First-principles data

| compound | case | theory | remark | quadrupole coupling C_Q of ¹⁷O [MHz] |
|---|---|---|---|---|
| InGaZnO4 (amorphous) | O atom (bonded to 1 In, 1 Ga and 1 Zn; 3.33 Å from the defect) at interstitial H (charge -1; as a hydroxyl; nearest metals Ga at 2.3 Å, Ga at 2.5 Å, Zn at 2.8 Å, In at 2.9 Å and In at 3.0 Å) | LAK on r2SCAN geometries | such values missed their lab check; a learned potential made the glass; it may ionize in a larger cell; metals trap two of the electrons, and in HSE06 such forms are almost never as stable as charge +1; includes a lasting rearrangement of the glass | 5.04 |